Computed values

| crystal | space group | case | functional | remark | result |
|---|---|---|---|---|---|
| initially bare tetragonal SrTiO3(001), SrO-ended, after replacing 9.9 O per nm² by S | - | 1.21 nm² cell | r²SCAN+rVV10 | the slab may be too thin; this coverage is unstable against its neighbours, or a lower structure was missed | back bonds broken per computational cell 0 |
| Al diffusion along the Σ7 (321)[-111] symmetric tilt grain boundary in bcc Mo | - | - | RPBE | the same calculation in r2SCAN missed its lab check | diffusion activation energy along [-111], including any defect formation 1.69 eV; diffusion activation energy along [1-45], including any defect formation 3.20 eV; change in diffusion activation energy from bulk to boundary (direction of lowest activation energy) -2.30 eV; activation energy in the easiest direction minus the bulk value, plus the segregation energy -2.64 eV |
| acid dissociation [Hf(HPO4)(H2O)6]²⁺ ⇌ [Hf(HPO4)(OH)(H2O)4]⁺ + H2O + H⁺ in water | - | ligand, in any protonation state: phosphate | r²SCAN-D4/SMD//B3LYP-D4 with no outer waters and a literature proton hydration energy | the same calculation in ωB97M-V/SMD missed its lab check; the method's mean absolute error on like measurements is 4.0 log units | acid ionization constant (pK_a) at 25 °C -3.8 |
| amorphous gallium zinc oxide with an atomic Ga:Zn ratio of 5:1 | - | Ga atom (bonded to 4 O; 3.57 Å from the defect) at interstitial H (charge -1; as H on metal; nearest metals Ga at 1.7 Å, Ga at 1.8 Å, Ga at 2.8 Å, Ga at 3.0 Å and Ga at 3.6 Å) | r²SCAN | not checked against measurements; a learned potential made the glass; usually not the lowest form at this charge; includes a lasting rearrangement of the glass; without the cell's charged background, about 0.2 eV higher per unit of positive charge; with the core hole its sign may differ | initial-state chemical shift of the Ga 1s binding energy from its mean in the defect-free film -0.24 eV; initial-state Ga 1s core-level binding energy shift relative to the same atom in the defect-free structure 0.00 eV |
| TiO2 in the amorphous state | - | reaction Ti-O + HCl → Ti-Cl + H-O of one molecule with one Ti-O bond, at one 1.92 Å bond picked for a low transition state, with the attacked Ti bonded to 5 O, and the leaving O to 3 Ti at angles of 101° and 131° to the bond | r²SCAN on r²SCAN+rVV10 geometries | not checked against measurements; a learned potential made the glass; the search is unsure in glasses with a metal | pre-reaction complex (PRC) formation energy from the free gas molecule and the empty glass host 0.67 eV |
| (101) surface of α-cristobalite SiO2 with a single-silanol density of 4.9 nm⁻² | - | C atom (in C4H11N2Sb; bonded to 2 H and N) of the adsorbed product of the step O-Sb(NMe2)2* + H → O-Sb(NMe2)(NMeCH2)* + H2 (earlier: Sb(NMe2)3 binds at O-H and loses NMe2 as HNMe2), coverage 0.61 per nm² | HSE06 ΔSCF on r²SCAN+rVV10 geometries | not checked against measurements; the product may have lower forms; less sure, as electrons probably drifted into a level that the hole pulls down; about the mean of a spin-split line | core-level C 1s binding-energy shift (relative to C bonded to 3 H and N in gaseous Sb(NMe2)3) -0.77 eV |
| reaction MoCp2* → Mo(Cp)* + (Cp)* on Mo/Si-terminated tetragonal MoSi2(110) | - | - | r²SCAN+rVV10//rev-vdW-DF2 | the same calculation in rev-vdW-DF2 missed its lab check | activation energy from the adsorbed reactant 0.72 eV |
| bare Pd(111) | - | C atom (in C6H5CoO; bonded to O and Co, and to Pd of the surface) of the adsorbed product of the step CoCp(CO)2 → Co(C5H5)(CO)* + CO*, coverage 0.95 per nm² | PBEsol ΔSCF on r²SCAN+rVV10 geometries | its lab check passed, but had no case like this; may be in another magnetic state; the product may have lower forms | E_B(C 1s) (E_F = 0, calibrated to one experimental line) 285.74 eV |
| lone Rh adatom at a square-microfaceted A step on Hf(0001) | - | - | transition-state theory on PBEsol | the same calculation in r2SCAN+rVV10 missed its lab check on barriers; the prefactor is assumed, and may be tenfold off | rate constant k(25 °C) per path for descent of the step by the exchange mechanism 5.4 s⁻¹; rate constant k(100 °C) per path for descent of the step by the exchange mechanism 1300 s⁻¹; rate constant k(250 °C) per path for descent of the step by the exchange mechanism 620000 s⁻¹; rate constant k(400 °C) per path for descent of the step by the exchange mechanism 1.9e+07 s⁻¹ |
| amorphous HfAl2O5 | - | reaction Hf-O + HCl → Hf-Cl + H-O of one molecule with one Hf-O bond, at one 3.89 Å bond picked for a low transition state and for a low product, with the attacked Hf bonded to 6 O, and the leaving O to 1 Al and 2 Hf at angles of 64°, 67° and 134° to the bond | r²SCAN+rVV10 | this method missed its lab check on reaction energies; a learned potential made the glass; other bonds change too; the search is unsure in glasses with a metal; the molecule falls apart with no barrier; the attacked bond doesn't fully break; counted from a lower form of the glass | reaction energy ΔE referenced to the isolated molecule and the bare glass, negative if favorable -0.77 eV |
| tetragonal W5Si3 | I4/mcm | W5Si3-type structure, in shear on (110) along [001], other stresses relaxed | GGA-PBEsol | not checked against measurements | engineering shear strain γ at the ideal shear strength 24.5 % |
| amorphous indium zinc oxide with an atomic In:Zn ratio of 1:5 | - | O atom (bonded to 2 In and 2 Zn; 3.90 Å from the defect) at interstitial H (charge +1; as a hydroxyl; nearest metals Zn at 2.4 Å, Zn at 2.4 Å, Zn at 2.5 Å, In at 2.7 Å and Zn at 2.7 Å) | r²SCAN | not checked against measurements; a learned potential made the glass; without the cell's charged background, about 0.2 eV higher per unit of positive charge; with the core hole its sign may differ | initial-state chemical shift of the O 1s binding energy from its mean in the defect-free film 0.30 eV; initial-state O 1s core-level binding energy shift relative to the same atom in the defect-free structure 0.17 eV |
| amorphous indium gallium zinc oxide with an atomic ratio of In:Ga:Zn = 3:2:1 | - | O atom (bonded to 3 In and 1 Ga; to 2 In and 1 Ga without the defect; 3.89 Å from the defect) at an O vacancy (charge +2; the missing O was bonded to 3 In and 1 Zn; nearest metals In at 2.3 Å, In at 2.3 Å, Zn at 2.5 Å, In at 2.5 Å and Ga at 3.4 Å) | LAK on r²SCAN geometries | such values missed their lab check; a learned potential made the glass; includes a lasting rearrangement of the glass | ¹⁷O quadrupolar coupling constant C_Q 2.87 MHz |
| cubic Rh | Fm-3m | vacancy-mediated bismuth diffusion, on Rh's site, paired with a vacancy of Rh | r²SCAN | not checked against measurements | migration energy for three-dimensional diffusion 1.98 eV; E_saddle,max (solute hops) − E_min (solute–vacancy pair) 0.74 eV; binding energy of the solute–vacancy pair (positive values mean binding) 0.63 eV |
| tetragonal ordered In0.5Al0.5P | P-4m2 | oxygen at the phosphorus position | r²SCAN | - | nearest-neighbour O–Al distance, charge state +1 1.86 Å; distance of the O atom from the lattice site, charge +1 0.32 Å; nearest-neighbour O–Al distance, charge state -1 1.76 Å; distance of the O atom from the lattice site, charge -1 0.94 Å |
| 2×1-reconstructed silicon (001) surface passivated with hydrogen | - | reaction GeH3SiH3(g) + H* → GeH3* + SiH4(g) (exchange with a surface group; the molecule's Ge atom gives one of its own H atoms to the leaving group, and takes the surface's) at a surface Ge atom next to Si, 2.36 nm² cell | r²SCAN+rVV10 | not checked against measurements | energy change on reactant adsorption (adsorbed minus separated) -0.35 eV; E(separated products) − E(separated reactants) -0.42 eV; energy of the adsorbed products relative to the separated reactants, prior to desorption -0.63 eV; desorption energy of the gaseous byproduct 0.21 eV |